crystal	symmetry	system	theory	remark	result	experiment
In3GaSbAs3	R3m	-	HSE06	-	E_f -0.34 eV/atom	-
Ba2SrMn2O8	R-3m	-1.5% biaxial strain in the (0001) plane	PBEsol	-	lowest q = 0 optical phonon frequency ν_opt (minus sign if imaginary) -61.50 1/cm	-
BeCu2Cl4	I-42m	-	PET-OMat-S+D3(BJ) (machine-learned potential)	-	VRH shear modulus G 12.11 GPa; polycrystalline Young's modulus (Hill) 32.55 GPa; stiffness matrix element C11 43.82 GPa; stiffness matrix element C12 23.22 GPa; stiffness matrix element C13 34.02 GPa; stiffness matrix element C33 53.29 GPa	-
HfPt2Zn	P4/mmm	-	PET-MAD-S 1.6 (machine-learned potential)	-	E_f -0.89 eV/atom	-
RbMgAuSe2	Cmme	-	GW (G₀W₀@PBE)	-	theoretical band gap Eg 3.12 eV	-
Zr4S3SeTe4	P3m1	-	rVV10	without LO-TO splitting	ω_max(Γ) 280 1/cm	-
Al5P3Sb2	R3m	-1.5% biaxial strain in the (10-10) plane	r2SCAN+D3(BJ)	-	theoretical band gap Eg 0.21 eV	-
rhombohedral tetraaluminium tricarbide	-	-	r2SCAN0	-	theoretical band gap Eg 3.14 eV	band gap = 3.0 eV (approximate value)